First-principles data

Task: estimate the r²SCAN+U result for zircon-type NdCrO4.
Answer: lowest optical phonon frequency at Γ -126 cm⁻¹